Simulation summary

Q: What does PBEsol on rescaled r2SCAN geometries give for cleavage on the (110) plane of VC (space group Fm-3m) (cut between atomic planes 1.47 Å apart, with V and C outermost on both sides) (remark: not checked against measurements; may be of another magnetic state)?
A: The critical stress σ_c for rigid cleavage, estimated at the r²SCAN peak-stress opening is 55.7 GPa.